Simulation summary

| compound | system | functional | remark | shortest nonbonded distance from adsorbate Mo to surface H [Å] | largest change in Mo-Cl bond length on adsorption [Å] | largest change in Mo-O bond length on adsorption [Å] |
|---|---|---|---|---|---|---|
| MoO2Cl2 adsorbed on diamond(111), with one H on each top C atom | coverage 1.14 per nm², intact | r2SCAN+rVV10 | the gap nearly closes, so it's sensitive to the cell and method | 3.17 | 0.011 | 0.009 |